DFT results

When As-site Sb in As1 Ga2 N1 in R3m (1 out of 7) is calculated with DFT-PBEsol, the unit cell dimension a is 3.590 Å, the unit-cell edge length c is 18.25 Å, the doped-site bond distance d_avg, averaged over the 4 nearest neighbours is 2.514 Å and the lattice volume change on a per-atom basis is 2.060 %. We ran SevenNet-l3i5 (machine-learned potential) on Co1 Fe2 Pd1 in P4/mmm (remark: doubtful: it relaxed to a cell whose proportions differ from the given one's by over 8%) and found that its bulk modulus is 148 GPa. When the (11-20) surface of Mg2Zn3S5 in R3m (3.9 Å film) is calculated with WC, the EA is 2.90 eV. When the (010) facet of Au1 Cd1 Sn8 in C222 (11.8-Å-thick slab) is calculated with DFT (LDA), the E_vac − E_F is 4.18 eV. We ran DFT-PBEsol on the (100) facet of H4 K2 Pt1 in I4/mmm (14.2-Å-thick slab) and found that its EA is 2.54 eV. We ran DFT-PBE on the (110) facet of Na1 Tl1 in Pm-3m (16.3-Å-thick slab) and found that its mean nearest-neighbour distance is 3.349 Å, its slab thickness between the outermost nuclei is 14.88 Å and its shortest interatomic contact is 3.336 Å. When an isolated sheet of B1 C1 Ge1 V1 in R3m (4L) is calculated with PBE+D3(BJ), the DOS near E_F (about ±0.2 eV) is 0.525 states/eV per atom. We ran DFT-PBEsol on the (010) surface of TcO2 in P21/c (9.5 Å film) and found that its E_vac − E_F is 5.60 eV.